Simulation summary

hybrid DFT (HSE06) run on β-silicon nitride, Ir substituting for Si, charge -2, spin 1/2, about C1 symmetry, nucleus: Si with 4 N at 1.64 to 1.76 Å, 3.14 Å from the atom with the most spin (remark: the ground state is unsure; the isotropic part lacks core polarization) finished: ²⁹Si Fermi contact term = 8.96 MHz, anisotropic ²⁹Si hyperfine constant b (A∥ = a + 2b) = -0.97 MHz
BEEF-vdW on rev-vdW-DF2 geometries run on bare CoSi2(111), ending in a Si-Co-Si trilayer, ordered monolayer of the amine C18H39N (R-NH2 → RNH2*, R = octadecyl) (remark: this kind of calculation missed its lab check; at one density or more, not every molecule is bonded to the surface) finished: molecular areal density of lowest energy per molecule (candidates 3.28, 4.1 and 5.47) = 3.28 molecules/nm²
optB88-vdW//rev-vdW-DF2 run on reaction Si2Cl6* → 2 SiCl3* on Si-terminated C54-TiSi2(111) precovered with 3.3 (Cp) per nm², 1.82 nm² cell (remark: the same calculation in rev-vdW-DF2 missed its lab check on clean surfaces' barriers; only an estimate, as no saddle converged; the clean surface's cell may differ in width; the clean surface's value is doubtful; it binds differently on the clean surface) finished: transition-state destabilization relative to the clean surface, both energies referenced to the gas (positive = less stable) = 1.19 eV
DFT (r2SCAN) run on a-Ga-Zn-O (cation ratio Ga:Zn = 1:2), O atom (bonded to 1 Ga and 3 Zn; 3.30 Å from the defect) at an O vacancy holding one H (charge +1; as H on metal; the missing O was bonded to 2 Ga and 1 Zn; nearest metals Zn at 1.9 Å, Ga at 2.0 Å, Ga at 2.4 Å, Zn at 3.2 Å and Ga at 3.3 Å) (remark: not checked against measurements; a learned potential made the glass; without the cell's charged background, about 0.2 eV higher per unit of positive charge; with the core hole its sign may differ) finished: initial-state oxygen 1s core-electron binding energy minus its mean value in the film without defects = 0.61 eV, O 1s BE shift (initial state only, same atom, defective minus pristine) = -0.06 eV
harmonic transition-state theory on rev-vdW-DF2 run on reaction MoCp(CO)2(NO)* → Mo(cyclo[CCHCHCHCH])(CO)2(NO)* + H* on Mo(321) precovered with 10.8 NH per nm², 1.67 nm² cell (remark: this method missed its lab check on clean surfaces' barriers; the barrier may be far too high, as the path may not begin at the reactant's lowest pose; may be too fast, as any rise to the separated fragments isn't counted) finished: log₁₀ of the reaction probability per gas-surface collision at 300 °C, without blocking by the layer = -2.1
r2SCAN+rVV10//rev-vdW-DF2 run on NO adsorbed on Rh(111) precovered with 1.3 hfac per nm², 1.57 nm² cell, hfac: hexafluoroacetylacetonate (remark: the same calculation in rev-vdW-DF2 missed its lab check on clean surfaces; the slab's lower magnetic state isn't used; the clean surface's cell may differ in width) finished: change in adsorption energy relative to the clean surface (positive = weaker binding) = 0.05 eV
DFT (r2SCAN) run on cubic indium oxide, Ti–C complex (Ti_{In}–C_{O}), charge +2, C1 symmetry, local vibrational mode: the 2nd highest of 2, mainly a stretch of Ti-C (remark: its lab check passed, but had no case like this) finished: harmonic isotopic shift Δν relative to ¹²C on ¹³C labeling of the defect's C atom = -19.0 1/cm, Δω (⁴⁸Ti → ⁴⁶Ti), harmonic, at one Ti atom 2.00 Å from the defect's C = 2.4 1/cm
ωB97M-V/SMD//B3LYP-D4 run on first intermediate in the aqueous cleavage of the Si-O bond of SiF3-OHf(OH)3 (a cluster model of a silicate of Hf) by water (helped by H3PO4), 3 further explicit waters, etchant at 1 mol/L, associative path; at this point: adduct finished: bond order (Wiberg) of the Si–O linkage to the departing fragment = 0.73, charge of the central Si in Knizia's intrinsic atomic orbital scheme = 1.98 e, charge of the departing O atom in the intrinsic atomic orbital basis = -0.92 e
HSE06 ΔSCF on r2SCAN+rVV10 geometries run on Si(100)-(2×1), with one OH and one H on each dimer, and every OH on the same side of the row, Cl atom (bonded to Si of the surface) of reacted GeCl4 (split into Cl3Ge (on Si) and Cl (on Si)), coverage 0.85 per nm² (remark: not checked against measurements; the surface is metastable, as it has a lower form; includes a rearrangement of the slab; other products may be lower) finished: Cl 2p3/2 binding energy shift relative to Cl bonded to Ge in gas-phase GeCl4 = -2.83 eV
HSE06-D3//r2SCAN+rVV10 run on CH4 on α-cristobalite SiO2 (101) with 4.9 OCH3 per square nanometre, coverage 0.61 per nm², intact (remark: not checked against measurements) finished: E_ad (negative values indicate attraction to the surface) = -0.14 eV
r2SCAN+rVV10 run on strontium and niobium co-doped HfO2, monoclinic P21/c polymorph, 3.12% and 6.25% of cation sites respectively, stress-free, one quasi-random Hf29Nb2SrO64 cell finished: density = 9.773 g/cm3, effective IR-active phonon frequency = 337 1/cm
transition-state theory on ωB97M(2)//PBE0-D3(BJ) run on gas-phase reaction TaMe5 + HF → TaMe4F + CH4 (remark: not checked against measurements; the reactants first form a complex; the barrier from the reactants' complex may be much higher) finished: log10 of the rate per molecule in s⁻¹ at a co-reactant partial pressure of 100 Pa and 200 °C = 3.0, log10 of the rate per molecule in s⁻¹ at a co-reactant partial pressure of 100 Pa and 300 °C = 2.9, log10 of the rate per molecule in s⁻¹ at a co-reactant partial pressure of 100 Pa and 400 °C = 2.8